{"formula": "monolayer GeS in the SnS structure", "case": "in a form with the polar displacement along the diagonal, on its own relaxed lattice", "xc": "r2SCAN+rVV10", "remark": "not checked against measurements", "ΔE vs. the polar structure [meV per 4-atom cell]": 166.40}